At the r2SCAN+rVV10 level, R-3m Bi(0001) on P21/c Ba2Bi2O5(10-1) (remark: this method failed a lab check: work of separation) shows an ideal work of separation of 0.318 J m⁻².
According to r2SCAN+rVV10, tetragonal SnO2(100) covered by trigonal ZrS2(0001) has an ideal work of separation of 0.290 J m⁻², a shortest interatomic distance across the interface of 3.05 Å and an interface dipole potential step ΔV of -0.385 eV.
According to r2SCAN+rVV10, F-43m CdS(110) on C2/m SrBi2O4(100), fit 2 has an ideal work of separation of 0.324 J m⁻², a shortest interatomic distance across the interface of 2.26 Å and an interface dipole potential step ΔV of 1.22 eV.
According to r2SCAN+rVV10, bilayer GeTe has a W_sep of 0.318 J m⁻², a ks of 71.8 GPa/nm and a spacing between the closest atomic planes of the two layers of 2.43 Å.
According to r2SCAN+rVV10, orthorhombic ScAlN2(100) [wurtzite (11-20)] covered by trigonal BaMg2Bi2(10-11) has an ideal work of separation of 1.03 J m⁻², a shortest interatomic distance across the interface of 2.05 Å and an interface dipole potential step ΔV of 0.693 eV.
At the r2SCAN+rVV10 level, trigonal Pr2O3(0001) covered by trigonal BaMg2P2(0001) shows an ideal work of separation of 1.13 J m⁻², a shortest interatomic distance across the interface of 2.00 Å and an interface dipole potential step ΔV of 0.279 eV.
At the r2SCAN+rVV10 level, P63/mmc Ti2AlN(0001) on P4/nmm BaHI(001) (remark: this method failed a lab check: work of separation) shows an ideal work of separation of 0.943 J m⁻².
According to r2SCAN+rVV10, hexagonal MoSe2(0001) covered by tetragonal TlInSe2(110) has an ideal work of separation of 0.264 J m⁻², a shortest interatomic distance across the interface of 3.55 Å and an interface dipole potential step ΔV of -0.182 eV.
At the r2SCAN+rVV10 level, orthorhombic PtSi(011) covered by face-centered cubic Pd(111), lattice match 3 shows an ideal work of separation of 3.65 J m⁻², a shortest interatomic distance across the interface of 2.22 Å and a contact potential of 0.327 eV.
According to r2SCAN+rVV10, tetragonal CdSiAs2(110) covered by hexagonal BeO(10-10) has an ideal work of separation of 0.707 J m⁻², a shortest interatomic distance across the interface of 1.81 Å and an interface dipole potential step ΔV of -0.841 eV.
At the r2SCAN+rVV10 level, P63/mmc Ti3Al(0001) on I41/amd Mo2N(001) shows an ideal work of separation of 4.08 J m⁻², a shortest interatomic distance across the interface of 2.06 Å and a contact potential of 0.448 eV.
At the r2SCAN+rVV10 level, fcc Cu(111) covered by cubic ZrN(100), lattice match 2 shows an ideal work of separation of 2.46 J m⁻², a shortest interatomic distance across the interface of 2.38 Å and a contact potential of -2.85 eV.
At the r2SCAN+rVV10 level, Pm-3m HoHg(100) on Cmcm ZrSi2(010) shows an ideal work of separation of 4.36 J m⁻², a shortest interatomic distance across the interface of 2.92 Å and a contact potential of -2.01 eV.
At the r2SCAN+rVV10 level, R-3m RbTbS2(0001) on F-43m InP(111)A, fit 3 shows an ideal work of separation of 0.325 J m⁻², a shortest interatomic distance across the interface of 3.42 Å and an interface dipole potential step ΔV of -1.58 eV.
At the r2SCAN+rVV10 level, hexagonal Co(0001) covered by cubic V3Si(111) shows an ideal work of separation of 4.41 J m⁻², a shortest interatomic distance across the interface of 2.34 Å and a contact potential of -0.989 eV.
At the r2SCAN+rVV10 level, rhombohedral SbI3(0001) covered by rhombohedral RbLaSe2(0001) shows an ideal work of separation of 0.215 J m⁻², a shortest interatomic distance across the interface of 3.75 Å and an interface dipole potential step ΔV of -1.92 eV.
At the r2SCAN+rVV10 level, Fm-3m CoSi2(111) on P63/mmc Nb2AlC(0001) shows an ideal work of separation of 4.47 J m⁻², a shortest interatomic distance across the interface of 2.43 Å and a contact potential of 0.405 eV.
According to r2SCAN+rVV10, monoclinic Sr2B2O5(001) covered by tetragonal Ba4As2O(001) has an ideal work of separation of 1.01 J m⁻², a shortest interatomic distance across the interface of 2.56 Å and an interface dipole potential step ΔV of 0.501 eV.
At the r2SCAN+rVV10 level, orthorhombic K2PtS2(011) covered by tetragonal TaO2(110) (remark: this method failed a lab check: work of separation) shows an ideal work of separation of 0.689 J m⁻².
According to r2SCAN+rVV10, InSe(0001) [P6_3/mmc] covered by cubic CaS(100) has an ideal work of separation of 0.268 J m⁻², a shortest interatomic distance across the interface of 3.40 Å and an interface dipole potential step ΔV of -0.190 eV.
At the r2SCAN+rVV10 level, orthorhombic GeS(100) covered by rhombohedral Pt3Te4(0001) (remark: this method failed a lab check: work of separation) shows an ideal work of separation of 0.383 J m⁻².
At the r2SCAN+rVV10 level, I-42m Cu2CdSnTe4(101) on P63mc ZnO(11-20) shows an ideal work of separation of 0.691 J m⁻², a shortest interatomic distance across the interface of 2.10 Å and an interface dipole potential step ΔV of -0.501 eV.
According to r2SCAN+rVV10, tetragonal Ta2B(211) covered by tetragonal TaAs(103), lattice match 2 has an ideal work of separation of 3.59 J m⁻², a shortest interatomic distance across the interface of 2.25 Å and a contact potential of 0.273 eV.
At the r2SCAN+rVV10 level, cubic BaSnO3(100) covered by tetragonal Sr4P2O(001) shows an ideal work of separation of 1.97 J m⁻², a shortest interatomic distance across the interface of 2.53 Å and an interface dipole potential step ΔV of -0.296 eV.